r2SCAN with HSE06 band edges gives an interstitial nitrogen atom in zinc blende aluminum phosphide (remark: a lower state may be missing) a transition level above valence band (+1/0) of 0.53 eV, a transition level below conduction band (+1/0) of 1.75 eV, a transition level above valence band (0/-1) of 1.68 eV and a transition level below conduction band (0/-1) of 0.61 eV.
r2SCAN with HSE06 band edges predicts that germanium on the silicon site in zircon-type hafnium silicate (remark: the host's gap may be too narrow) has a transition level above valence band (0/-2) of 5.92 eV and a transition level below conduction band (0/-2) of 1.33 eV.
dielectric-dependent range-separated hybrid r2SCAN gives an adatom of S on free-standing monolayer 2H-WS2 (remark: such values missed their lab check) a transition level above valence band (0/-1) of 2.98 eV, a transition level below conduction band (0/-1) of -0.05 eV and a transition level relative to the vacuum level (0/-1) of -3.45 eV.
G0W0 from r2SCAN + r2SCAN+rVV10 relaxation energies gives rhenium on the molybdenum site in 2H-molybdenum diselenide (P6_3/mmc) (remark: spin-orbit coupling matters here, and is left out; less sure for a partly filled d or f shell; a charge may not be stable; a doubtful quasiparticle; not converged with the cell's size; not checked against measurements) a transition level above valence band (0/-1) of 1.37 eV.
hybrid DFT (HSE06) gives F on O's site in B-Nb2O5 (C2/c) (on the 8f site with 2 Nb neighbours at a mean 1.94 Å) (remark: the host's gap is unsure; this method missed its lab check) a transition level above valence band (+1/0) of 3.80 eV and a transition level below conduction band (+1/0) of 0.37 eV.
r2SCAN+rVV10+SOC predicts that nickel ad-atom on a free-standing GaSe sheet one layer thick (remark: the same atoms are lower as another defect; such values missed their lab check) has a transition level above valence band (+1/0) of 0.62 eV, a transition level below conduction band (+1/0) of 1.95 eV, a transition level relative to the vacuum level (+1/0) of -5.44 eV, a transition level above valence band (0/-1) of 2.10 eV, a transition level below conduction band (0/-1) of 0.47 eV and a transition level relative to the vacuum level (0/-1) of -3.96 eV.
DD-RSH-CAM predicts that chromium on the molybdenum site in rhombohedral molybdenum disulphide (remark: less sure for a partly filled d or f shell; a charge may not be stable; this method missed its lab check) has a transition level above valence band (-1/-2) of 1.18 eV and a transition level below conduction band (-1/-2) of 0.20 eV.
r2SCAN+rVV10 predicts that Fe_Hf in free-standing monolayer 1T-HfS2 (remark: the carrier is lower when delocalised; such values missed their lab check) has a transition level above valence band (+2/+1) of -0.93 eV, a transition level below conduction band (+2/+1) of 2.55 eV and a transition level relative to the vacuum level (+2/+1) of -7.63 eV.